Calculated properties

Compound	Space group	System	Theory	Remark	NH3 adsorption energy at a metal or metalloid cation site [eV]
Ni4SrO8	R-3m	(0001)-oriented surface	r2SCAN+U	-	-1.12
ordered Sr0.2Ca0.8O	R-3m	(10-110)-oriented surface, on: cation	r²SCAN	with the NH3 split	-0.56
K2PbO3	Cmc21	(100) surface, on: cation	r²SCAN	-	-0.65
NiTeO4	P21/c	(11-1)-oriented surface	r²SCAN	with the NH3 split	-2.03
La2Sr2O5	Cmcm	(130)-oriented surface, on: cation	r²SCAN	-	-0.72
TiZr2GeO8	P2	(001)-oriented surface	r²SCAN	-	-1.59
V2Ca3O7	Cmc21	(010)-oriented surface	r2SCAN+U	-	-0.74
Fe4NiCdO8	R3m	(11-20)-oriented surface	r2SCAN+U	-	-1.54